Simulation summary

HSE06 gives Li3Fe2RhO6 [C2/m, no. 12] a theoretical direct band gap of 3.04 eV.
HSE06 predicts that BaWN3 [P1] has a theoretical direct band gap of 2.55 eV, a theoretical electronic band gap Eg with SOC included of 2.02 eV and a theoretical min. direct gap (incl. SOC) of 2.45 eV.
HSE06 predicts that BaNi(SeO3)2 [Pnma] has a theoretical direct band gap of 5.18 eV.
r2SCAN gives Cs2TlZn2F7 [I4/mmm, no. 139] a theoretical direct band gap of 5.18 eV and a theoretical electronic band gap Eg with SOC included of 4.74 eV.